formula  space group  theory  mean distance from Se to its 11 nearest neighbours [Å]  mean distance from S to its 11 nearest neighbours [Å]
La2Bi2O4SeS  Pm  HSE  3.346  3.352